Simulation summary

At the r2SCAN+rVV10 level, the (100) surface of MgZnSe2 (Pmn21) (ending in MgZnSe2 over MgZnSe2, from the bulk band edges) shows an electron affinity (EA) of 3.72 eV.
At the HSE06 level, As2Se2S(201) (C2/m) (terminated by Se over S, from the bulk band edges) shows an electron affinity (EA) of 4.42 eV.
At the r2SCAN+rVV10 level, In4GeSb2Te(110) (I-42m) (terminated by a half layer of Sb over In, from the bulk band edges) shows an electron affinity (EA) of 5.00 eV.
At the HSE06 level, C30H28CuN8O6S2(010) (P-1) (terminated by 2 H over 2 C, from the bulk band edges) shows an electron affinity (EA) of 3.80 eV.
At the r2SCAN level, the (10-2) surface of CaP7 (P21/c) (ending in CaP over 2 P, from the bulk band edges) shows an electron affinity (EA) of 3.28 eV.
At the r2SCAN level, the (11-20) surface of La3FeSiS7 (P63) (ending in La over La and S, from the bulk band edges) shows an electron affinity (EA) of 2.10 eV.
At the r2SCAN level, Gd2Zn(SO4)2(TeO3)2(001) (P-1) (terminated by Gd over O, from the bulk band edges) shows an electron affinity (EA) of 3.14 eV.
According to r2SCAN+U, the (100) surface of Sr2CoTaO6 (Fm-3m) (ending in Sr2O2 over CoTaO4, from the bulk band edges) has an electron affinity (EA) of 1.48 eV.
According to r2SCAN+rVV10, CdC6O4Cl2·3H2O(010) (C2/c) (terminated by 2 H over a half layer of O4H4 and 2 Cl, from the bulk band edges) has an electron affinity (EA) of 4.12 eV.
At the HSE06 level, BaCu2S2(001) (I4/mmm) (terminated by a half layer of Ba over S, from the bulk band edges) (remark: The ionisation energy lies outside the usual range, so it may be wrong) shows an electron affinity (EA) of 0.03 eV.
At the HSE06 level, Ca4RuO6(01-12) (R-3c) (terminated by a half layer of Ca over O, from the bulk band edges) (remark: The ionisation energy lies outside the usual range, so it may be wrong) shows an electron affinity (EA) of -0.67 eV.
According to r2SCAN+rVV10, Cr2SeS3(0001) (P3m1) (terminated by S over Cr, S and Se, from the bulk band edges) has an electron affinity (EA) of 5.74 eV.
At the r2SCAN level, Cu2GaAlSe2S2(11-1) (C2) (terminated by S over Al, from the bulk band edges) shows an electron affinity (EA) of 4.34 eV.
At the HSE06 level, BiMnS2Cl(001) (Pnma) (terminated by Bi over SCl, from the bulk band edges) shows an electron affinity (EA) of 2.52 eV.
At the r2SCAN level, BaUTiO6(011) (P2_1/c) (terminated by Ba over O, O and TiO, from the bulk band edges) shows an electron affinity (EA) of 3.25 eV.
According to HSE06, a (120)-oriented surface of PbAl2O4 (lead aluminate) (Ama2) (terminated by a half layer of O over O and Al, from the bulk band edges) has an electron affinity (EA) of 2.14 eV.
At the HSE06 level, the (001) surface of Ba3GeO5 (P4/ncc) (ending in half a plane of Ba over O, from the bulk band edges) shows an electron affinity (EA) of -2.15 eV.
According to r2SCAN+rVV10, the (001) surface of C2H8Cl2CuN4 (C2/c) (ending in H (out of H3N) over half a plane of H, half a plane of C2H4, half a plane of H, CN, Cl, H2N (out of H3N) and HN, from the bulk band edges) has an electron affinity (EA) of 4.29 eV.
According to r2SCAN, Sr3CaO4(221) (Cmmm) (terminated by Sr2O2 over SrCaO2, from the bulk band edges) has an electron affinity (EA) of 0.14 eV.
At the HSE06 level, Rb4CdBr6(01-12) (R-3c) (terminated by Br over 2 Rb, from the bulk band edges) shows an electron affinity (EA) of 2.77 eV.
According to r2SCAN+rVV10, β-lead(II) oxide(201) (terminated by Pb over a half layer of O and Pb, from the bulk band edges) has an electron affinity (EA) of 2.77 eV.
According to r2SCAN+rVV10, cesium silver antimony chloride double perovskite(100) (terminated by a half layer of Cs2Cl2 over AgSbCl4, from the bulk band edges) has an electron affinity (EA) of 2.47 eV.
At the r2SCAN+U level, Ba4MnTaO8(111) (Cmmm) (terminated by O over 2 Ba, from the bulk band edges) shows an electron affinity (EA) of 1.50 eV.
According to HSE06, Cs2PdBi2(130) (Cmcm) (terminated by Cs over a half layer of Bi and Cs, from the bulk band edges) has an electron affinity (EA) of 1.84 eV.